Simulation summary

Crystal; Case; Theory; Remark; Result
gallium vacancy near the interface of SiO2 with the two polar faces of GaN; 3.9 Å into GaN from interface 2, N-face GaN (000-1) / SiO2, 4-fold N coordination; hybrid DFT (HSE06); "one site in one model; this method missed its lab check"; "(-1/-2) charge transition level above the VBM of amorphous SiO2 2.84 eV; depth of the (-1/-2) defect level below the conduction band edge of amorphous SiO2 4.64 eV"
extra O atom at an interstitial site near the amorphous La2O3/amorphous SiO2 interface; 3.2 Å from interface 1 in a-La2O3, coordinated by 4 La and 1 O in the +2 charge state and by 4 La in the -2 charge state; hybrid DFT (HSE06); "one site in one model; a metastable level; includes a wider rearrangement of the stack; the defect moves or rebonds away from this site; not converged with the cell's size; this method missed its lab check"; "(+1/0) charge transition level above the VBM of amorphous SiO2 3.21 eV; depth of the (+1/0) defect level below the conduction band edge of amorphous SiO2 4.27 eV"
interstitial O near the interface of SiO2 with the polar 4H-SiC faces, (0001) and (000-1); 0.7 Å into the amorphous SiO2 from interface 1, the Si face, (0001), of 4H-SiC against SiO2, bonded to 1 C + 1 Si at charge +2, bonded to 1 Si at charge -2; hybrid DFT (HSE06); "one site in one model; a metastable level; this method missed its lab check"; "(+1/0) charge transition level above the VBM of amorphous SiO2 2.66 eV; depth of the (+1/0) defect level below the conduction band edge of amorphous SiO2 4.81 eV"
interstitial H near the interface of SiO2 on relaxed Si0.25Ge0.75(001); 1.8 Å deep in Si0.25Ge0.75 (interface 2), coordination 1 Ge + 1 Si in charge state +1, 1 Si in charge state -1; hybrid DFT (HSE06); "one site in one model; a metastable level; this method missed its lab check"; "(0/-1) charge transition level above the VBM of amorphous SiO2 4.47 eV; depth of the (0/-1) defect level below the conduction band edge of amorphous SiO2 3.00 eV"